Computed values

[r²SCAN] Be3NbN3 [P63/mmc]: volume = 7.9 Å³/atom
[r²SCAN] niobium subnitride [P-3m1]: formation energy = -0.92 eV/atom [experiment: Nb2N (phase not stated): formation enthalpy -253.1 kJ/mol, or -0.8744 eV/atom (298 K)]
[r2SCAN+rVV10] KSbS2 [Cc]: volume = 29.7 Å³/atom
[LDA against the same mixture] K4CrSe2Cl3 [R-3m], compare: mixture: energy in LDA above the mixture of its competing phases = 40 meV per atom
[r²SCAN] Mn2Zr5N8 [I4/mmm]: volume = 12.2 Å³/atom
[r2SCAN+rVV10] ordered RbI0.75Br0.25 [Pm-3m]: magnetic moment = 0.00 μB/atom
[r²SCAN] W2CoIr4Ga [P4/mmm]: calculated band gap = 0.00 eV
[r²SCAN] Rb3ScAs2O6 [P-3m1]: density = 4.30 g/cm³, energy above competing phases = 1 meV/atom, cohesive energy = 4.56 eV/atom